Simulation summary

fluorite-type AuGa2 by r²SCAN → density 9.84 g/cm3, energy relative to competing phases -77 meV per atom, cohesive energy 3.24 eV per atom, DOS at EF 0.28 per eV per atom
Cu3Nb2Tc2O12 (space group Pn-3) by r²SCAN+U → density 6.06 g/cm3
triclinic RhTiS3 (space group P1) by r²SCAN+rVV10 → volume per atom 16.8 A^3/atom
monoclinic silver orthovanadate by r²SCAN → clamped-ion permittivity ε∞ computed with the r2SCAN functional 5.75
1T-titanium diselenide by PBEsol+DMFT at 600 K with a fixed double counting → spectral weight on magnetic ions normalised to the total at the poorer edge of the DMFT energy gap, assigned 0 if there is no gap or a broad band sets it 0.00 %
PbPuTe2 (space group R-3m) by r²SCAN+rVV10 → site magnetic moment (max.) 5.45 Bohr magnetons, magnetization 0.52 T, magnitude of the spin polarisation P at the Fermi energy 100 %, magnetic energy difference ΔE = E_other − EFM (lowest-energy other order) 7 meV per magnetic atom
tetragonal Mg2CoO4 (space group P4_122) by HSE → volume per atom 9.9 A^3/atom
W2NiC2 (space group Pnma) by r²SCAN → magnetization M 0.00 μ_B/atom
hexagonal SrCrC2 (space group P6_3/mmc) by GGA-PBEsol → density 5.37 g/cm3, energy relative to competing phases 273 meV per atom, DOS at EF 0.32 per eV per atom
monoclinic CsLiCo2Si4O10F2 (space group C2/m) by r²SCAN+U+rVV10 (remark: the magnetic order is undecided) → site magnetic moment (max.) 2.63 Bohr magnetons, magnetization 0.28 T, magnetic energy difference ΔE = E_other − EFM (lowest-energy other order) 0.0 meV per magnetic atom
CrTcOF5 (space group P2/c) by r²SCAN+U → volume per atom 12.4 A^3/atom
trigonal TiMo3Sn2 (space group P3m1) by r²SCAN → ΔEf -0.06 eV per atom
MnO (space group P63/mmc) by r²SCAN+U → shear modulus μ 47 GPa, tensile modulus 129 GPa; vs experiment: MnO (Fm-3m): shear modulus = 68.3 GPa (300 K, isotropic average), Young's modulus = 176 GPa (polycrystal, 298 K)
monoclinic Sr2Hf3S8 (space group C2/m) by the RPA on the bulk modulus (on r²SCAN's orbitals) → B0 (RPA) 58 GPa
tetragonal KGaTe2 (space group I-42d) by r²SCANh → ΔEf -0.84 eV per atom
Sr2HfS4 (space group Pbam) by a learned potential, at 300 K with vibrations, on a structure that the potential relaxed and DFT didn't → V(300 K) from an ML potential including phonons 24.77 A^3/atom
monoclinic HfZr2O6 (space group P2_1/c) by r²SCAN → volume per atom 11.7 A^3/atom
cubic Co2NbIn (space group Fm-3m) by r²SCAN → site magnetic moment (max.) 1.23 Bohr magnetons, magnetization 0.40 T, magnitude of the spin polarisation P at the Fermi energy 95 %, magnetic energy difference ΔE = E_other − EFM (lowest-energy other order) 29 meV per magnetic atom
tetragonal Li3InP2 (space group I-42d) by DD-RSH-CAM with spin-orbit coupling → calculated DD-RSH-CAM minimum direct gap minus fundamental gap 0.00 eV
monoclinic Zr2Se5 (space group P2_1/m) by r²SCAN+rVV10 → volume per atom 23.7 A^3/atom
La2VO5 (space group I41/amd) by r²SCAN+U → site magnetic moment (max.) 0.73 Bohr magnetons, magnetization 0.00 T, magnetic energy difference ΔE = E_other − EFM (lowest-energy other order) -1 meV per magnetic atom
tetragonal Ba4Mn2As2Te3 (space group I4/mmm) by r²SCAN+rVV10 → site magnetic moment (max.) 3.94 Bohr magnetons, magnetization 0.00 T, magnetic energy difference ΔE = E_other − EFM (lowest-energy other order) -444 meV per magnetic atom
monoclinic CaIr2O5 (space group P2/m) by r²SCAN → ΔEf -1.49 eV per atom
NdTcAsO (space group P4/nmm) by r²SCAN (remark: 4f levels left out) → calculated E_gap 0.00 eV